Calculated properties

* amorphous indium gallium zinc oxide with an atomic ratio of In:Ga:Zn = 1:3:6, In atom (bonded to 6 O; 2.99 Å from the defect) at interstitial H (charge +1; as a hydroxyl; nearest metals Zn at 2.3 Å, Zn at 2.4 Å, Zn at 2.5 Å, Zn at 2.6 Å and In at 2.8 Å): HSE06 on r²SCAN geometries (remark: such values missed their lab check, which had only other elements; a learned potential made the glass; includes a lasting rearrangement of the glass) quadrupole coupling constant C_Q of ¹¹⁵In 195 MHz
* a free-standing (101) film of 8 cation layers cut from polar orthorhombic (Pca21) ZrO2, polar axis c, with 1 × (NH2⁻ added on the positive face and H⁺ added on the negative face) per 37 Å² cell: r²SCAN+rVV10 (remark: not checked against measurements; the bare film is only metastable; sensitive to the arrangement of H) IE shift vs. bare film (from bulk E_v, avg. of both faces) -0.53 eV
* amorphous HfO2 film on a monolayer of WSe2, Hf atom (bonded to 7 O at 1.78 to 2.57 Å; 1.8 Å from the defect's centre; 2.4 Å into the amorphous HfO2 from the interface) at an O dangling bond (backed by one Hf) (charge -1; 1.0 Å into the amorphous HfO2 from the interface) in a stack: HSE06 ΔSCF on HSE06+D3(BJ) geometries (remark: atoms' shifts narrowly missed their lab check; one small model of the interface; the frozen core made Hf's shifts 21% too large in test molecules) Hf 4f core-level shift relative to the same atom in the defect-free structure -1.34 eV
* MoN (molybdenum mononitride) [#62], F in an interstitial position (F_i), lowest-energy site, F coordinated by 3 Mo and 4 N, host N atoms relaxed off their lattice sites, F supplied by HF releasing H2: DFT (r2SCAN) (remark: not checked against measurements; the defect's cell may have distorted, which slightly raises its energy) E_sol (no ZPE) 4.29 eV, zero-point-corrected energy of solution ΔE_sol 4.26 eV
* exit-channel complex of the protolysis AlH(CH3)2(g) + H2O2(g) → AlH(CH3)(OOH)(g) + CH4(g), S = 0: ωB97X-D3(BJ) S − ΣS(free reactants) at 298 K, 1 bar -134.8 J/(mol K), net Hirshfeld charge on the first reactant moiety 0.12 e
* MgO (magnesium oxide) [#225], Na-on-Mg substitution adjacent to a Na-on-Mg substitution (NaMg–NaMg), energetically preferred configuration in each charge state: HSEsol (remark: the supercell may bias an open shell's anisotropy; not checked against measurements) lowest (most negative or least positive) strain derivative of the formation energy among defect orientations, (001) biaxial tension, q = 0 -176 meV/%, (dE_f/dε_∥)_max over orientations, (001) biaxial strain, tension positive, q = 0 -144 meV/%, lowest slope of formation energy vs. tensile strain among defect orientations, uniaxial stress along [110], charge 0 -123 meV/%, strain sensitivity of the defect formation energy under [110] uniaxial tensile stress, signed maximum over orientations (q = 0) -12 meV/%
* cobalt atom replacing rhodium at the Σ3 [1-10](112) symmetric tilt grain boundary in RhAl of CsCl type, 0.87 nm² per solute atom: RPBE (remark: not checked against measurements) Rice-Wang change in cleavage work per impurity atom (negative when embrittling), impurity at its minimum-energy site on either cleaved surface 0.04 eV
* (001) silicon with Hf0.5Zr0.5O2 over an interlayer of SiO2, O atom (bonded to 2 Si at 1.61 to 1.70 Å with an angle of 160°; 1.7 Å from the defect's centre; at the Si/SiO2 interface at the channel's lower face) at a Si dangling bond (backed by two Si and one O) (charge -1; 0.1 Å into the Si from the Si/SiO2 interface at the channel's lower face) in a stack: hybrid DFT (HSE06) (remark: one small model of the interface) IAO atomic charge of oxygen in the electronic ground state -0.90 e
* the reaction Si2H6* → SiH3SiH2* + H* on Ru(10-15) precovered with 8.9 O per nm², 1.35 nm² cell: r²SCAN+rVV10//rev-vdW-DF2 (remark: the same calculation in rev-vdW-DF2 missed its lab check on clean surfaces' barriers; it may split as it lands; the search may have missed a lower arrangement of the layer; the barrier may be too low, as DFT didn't follow the whole path) forward activation barrier from the adsorbed reactant 0.11 eV
* β-gallium oxide [#12], Ga interstitial adjacent to a Mg-on-Ga substitution (Ga_i–Mg_Ga), charge +1, spin 1/2, on the Ga site with 6 O at a mean 2.00 Å, about C1 symmetry, nucleus: O with 4 Ga at 1.91 to 2.19 Å, 2.92 Å from the atom with the most spin: hybrid DFT (HSE06) (remark: this charge is never the stable one) net p-electron spin within the atom's projector augmented-wave sphere 0.046 electrons
* organosilicate glass (SiCOH) with one methyl group to three Si (modelled as Si30C10O55H30), reaction Si-CH3 + H2S → Si-SH + CH4 of one molecule with one Si-CH3 bond, at one 1.84 Å bond picked for a low transition state, with the attacked Si bonded to 3 O and 1 C, and the leaving C to 3 H and 1 Si at angles of 109°, 111° and 112° to the bond, with the molecule beside it, before it reacts: r²SCAN+rVV10 (remark: the glass is a bond-switching model) Bader atomic charge Q of the attacked silicon centre 3.16 e, net atomic charge of the leaving C from Bader analysis -0.79 e, partial charge (Bader) on the molecule's S 0.05 e, transferred-H Bader charge -0.02 e
* gaseous Ni(NH2)2: ωB97M-V//ωB97X-D3(BJ) ground-state spin multiplicity 3
* hydroxylated wurtzite ZnO(0001) with a bridging OH density of 5.6 × 10¹⁴ cm⁻², Al atom (bonded to 3 Cl, and to 2 O of the surface) of intact adsorbed AlCl3, at a coverage of 0.92/nm²: HSE06 ΔSCF on r²SCAN+rVV10 geometries (remark: not checked against measurements; the slab has an unscreened polarization field; partly dissociated, with a bond stretched by over 18%; at best metastable, as a reacted form is lower; a bond of the surface opens) XPS chemical shift of Al 2p3/2 vs. Al bonded to 3 Cl in AlCl3(g) -4.80 eV
* CH3OH(ads) → CH3(ads) + OH(ads) on Al-terminated ZrAl3-type ZrAl3(110): harmonic transition-state theory on rev-vdW-DF2 (remark: this method missed its lab check on barriers; a lower path, on which other bonds change too, may exist) log10 of the rate constant of the forward reaction in s⁻¹ at 200 °C 0.7, log10 of the rate constant of the forward reaction in s⁻¹ at 300 °C 2.9, log10 of the rate constant of the forward reaction in s⁻¹ at 400 °C 4.4, log₁₀(k_−1/s⁻¹), reverse step, per site with θ = 1 for each reacting adsorbate, T = 300 °C -13.8, log10 of the reactive sticking probability at 300 °C -6.8
* amorphous oxide of Ga and Zn in the atomic ratio 5:1, O atom (bonded to 2 Ga; to 3 Ga without the defect; 2.42 Å from the defect) at an O vacancy (charge +2; the missing O was bonded to 3 Ga; nearest metals Ga at 1.9 Å, Ga at 2.8 Å, Ga at 2.9 Å, Ga at 3.1 Å and Ga at 3.6 Å): DFT (r2SCAN) (remark: such values missed their lab check; a learned potential made the glass; includes a lasting rearrangement of the glass) ¹⁷O quadrupole coupling constant (C_Q) 5.63 MHz, EFG tensor asymmetry 0.54
* hydroxylated rutile SnO2(110), with 4.7 terminal OH and 4.7 bridging OH per nm², ordered monolayer of the silanetriol C12H28O3Si (O-H* + R-Si(OH)3 → O-Si(OH)2R* + H2O, R = dodecyl): rev-vdW-DF2 (remark: this kind of calculation missed its lab check; sensitive to the slab's thickness; the silanes aren't cross-linked; at one density or more, includes a rearrangement of the surface) surface coverage giving the lowest energy per molecule, out of 3.11 and 4.66 3.11 molecules/nm²
* bare C54-TiSi2(001), surface Ti atom (bonded to H and 8 Si; level with the adsorbate-free surface's top heavy atom) beside intact adsorbed SiH(NMe2)3, coverage 0.64 per nm²: RPBE ΔSCF on r²SCAN+rVV10 geometries (remark: its lab check passed, but had no case like this; the thin slab distorts; the surface is metastable, as it has a lower form) ΔE_B(Ti 2p3/2) relative to the substrate line 0.43 eV
* H interstitial near the amorphous Y2O3/amorphous SiO2 interface, on the a-Y2O3 side, 3.8 Å from interface 1, bonds: 1 O at charge +2, 3 Y at charge -1: hybrid DFT (HSE06) (remark: one site in one model; a charge may be bound only by the small cell; its depth differs with its charge) net spin moment, q = +2 1 μB, d(H–O), shortest bond of the H atom, q = +2 0.971 Å, IAO charge of the H atom, charge state +2 0.36 e, Hirshfeld spin moment of the O atom carrying the most spin, charge state +2 0.54 μB
* PtF3* → PtF2* + F* on Pt(111): r²SCAN+rVV10//rev-vdW-DF2 (remark: this method puts whole depositions too far uphill) energy change of the surface reaction, each species adsorbed on its own 0.26 eV
* aqueous oxidation of the Si-H bond of Si-H on the dimer of a nine-atom cage cut from Si(100) and capped with H (a cluster model of silicon) by H2O2 with HCl, one-step oxidation mechanism, with 3 additional explicit waters, etchant as a preformed complex at 1 M: ωB97M-V/C-PCM//B3LYP-D4 (remark: this method missed its lab check; probably too high, as this functional overestimates saddles with a long O-O bond) Gibbs free energy barrier at 25 °C (largest rise from the reactants or any preceding minimum) 133.6 kJ mol⁻¹, log10 of the Eyring rate constant per bond (s⁻¹) at 25 °C and 1 M preassociated etchant -10.6
* extra Ni atom on the S side of free-standing Janus monolayer WSSe in the 2H phase: r²SCAN+rVV10 (remark: such values missed their lab check) donor level (0/+) above E_v 0.04 eV, donor ionization energy (0/+) 1.81 eV, ε(+1/0) − E_vac -5.63 eV
* zinc-blende cadmium telluride, Pb-on-Cd substitution (PbCd), charge 0, atom: Cd with 4 Te at 2.83 to 2.84 Å, 4.7 Å from the defect: PBEsol ΔSCF on r²SCAN geometries (remark: such values missed their lab check, which had only other elements) ΔBE(Cd 3d) vs. defect-free bulk 0.00 eV
* reaction IrCp(CO)2* → IrCp(CO)* + CO* on Ir(111) precovered with 1.2 (Cp) per nm², slab cell with a surface area of 1.61 nm²: rev-vdW-DF2 (remark: this method missed its lab check on clean surfaces' barriers; it binds differently on the clean surface) transition-state destabilization relative to the clean surface, both energies referenced to the gas (positive = less stable) 0.29 eV
* interfacial diffusion of Zr along the Ti-terminated Rh(111)–TiN(111) coincidence boundary, near-coincidence 16:13 cell, rotated through 13.9°, TiN layer under -0.4% and -0.4% in-plane strain: DFT (r2SCAN) (remark: this method missed its lab check; an idealized interface; metastable, as the host can rebuild around the defect) segregation energy from the Rh lattice interior, most stable bulk site as reference (negative = stable segregation) 0.05 eV
* hydroxylated m-HfO2(-111) with 2.3 terminal OH, 2.3 bridging OH and 2.3 H2O per nm², C atom (in C6H18N3Sn; bonded to 3 H and N; one of 6 alike) of the adsorbed product of the step O-H* + Sn(NMe2)4 → O-Sn(NMe2)3* + HNMe2, at a coverage of 0.76/nm²: PBEsol ΔSCF on r²SCAN+rVV10 geometries (remark: not checked against measurements; the product may have lower forms) C 1s core-level shift relative to C bonded to 3 H and N in gas-phase Sn(NMe2)4 -1.14 eV
* Mn substituting for Cu at the coincidence interface of Al-terminated θ-CuAl2(001) with Ti(0001), 1.08 nm² of interface per solute atom, supercell with 3:15 surface cells, rotation angle 15°, in-plane strains in Ti of 0.1% and -3.6%: DFT (r2SCAN) (remark: not checked against measurements; an idealized interface, with no sites tried inside the Ti; the partner has distorted; the host has moments that may be an artifact; the interface was relaxed in a higher electronic state) segregation energy at the most stable site, relative to a substitutional site in bulk CuAl2 (negative = favorable segregation) -0.30 eV
* bare cubic TaN(100), distorted, etch step CH3F(g) → CH3 (on 1 Ta) + F (on 1 Ta) (CH3F breaking its C-F bond), 1.54 nm² cell: rev-vdW-DF2//r²SCAN+rVV10 (remark: not checked against measurements; its electronic state is in doubt; the ideal slab's distortion is peculiar to this cell) adsorption energy before reaction (negative if bound) -0.24 eV, reaction energy ΔE_r from the isolated reactants to the product -2.99 eV
* R3m InGaZnO4 with 11.1% of the Zn atoms replaced by As (1.4×10²¹ cm⁻³), structure with Ga and Zn occupying different layers, periodically repeated neutral dopant, undoped r2SCAN lattice parameters, site symmetry 1, scalar-relativistic: LAK on r²SCAN geometries (remark: not checked against measurements; another form is close in energy, and other methods may prefer it) rigid-band E_F − E_CBM of the pure host at equal electron concentration 1.309 eV, g(E_F) of the undoped host in the rigid-band model at equal electron concentration 2.1e+21 per eV per cm³
* amorphous oxide of In and Zn in the atomic ratio 2:1, O atom (neighbours Zn at 2.06 Å (which has 4 O), In at 2.12 Å (5 O), In at 2.16 Å (5 O), In at 2.52 Å (6 O); 1.9 Å from the defect) at an O vacancy (charge +2; the missing O was bonded to 3 In; nearest metals In at 1.9 Å, In at 2.2 Å, In at 2.5 Å, In at 3.0 Å and In at 3.2 Å): HSE06 ΔSCF on r²SCAN geometries (remark: not checked against measurements; a learned potential made the glass; without the cell's charged background, about 0.2 eV higher per unit of positive charge) O 1s binding energy relative to the average for oxygen in the defect-free film 0.16 eV
* CH3OH* dissociating to CH3O* + H* on Rh(111) at 2.5 Me-amd/nm², 1.57 nm² cell, Me-amd: N,N'-dimethylacetamidinate: harmonic transition-state theory on r²SCAN+rVV10//rev-vdW-DF2 (remark: the same calculation in rev-vdW-DF2 missed its lab check on clean surfaces' barriers; any barrier to entering the layer is left out; the slab's lower magnetic state isn't used) base-10 logarithm of the reaction probability per incident gas molecule at 300 °C, if not blocked by the layer -1.6
* gas-phase dissociation NbF5(OMe2) → NbF4(OMe2) + F: PBE0-D3(BJ)//ωB97X-D3(BJ) (remark: not checked against measurements) bond strength (BDE, 0 K) 5.26 eV
* Ge(001)-(2×1) with all other surface sites capped by H, reaction F* + H* → HF(g) (recombinative desorption) at the two atoms of one dimer (Ge-F and Ge-H), in-plane supercell area 2.56 nm²: transition-state theory on HSE06-D3(BJ)//r²SCAN+rVV10 with a ωB97M-V cluster correction (remark: r2SCAN+rVV10 missed its lab check on barriers) lg(k/s⁻¹) at 300 °C -3.6, lg(k/s⁻¹) at 400 °C -1.1, lg(k/s⁻¹) at 500 °C 0.7